Simulation summary

compound & symmetry & functional & remark & E(α = 1 μm⁻¹) [eV] \\
\hline
CuSe₃Br & Pmna & r2SCAN+rVV10 with independent particles and HSE06's gap, where absorption reaches 1 per μm & by direct transitions alone, 0.53 eV above the indirect gap & 2.36 \\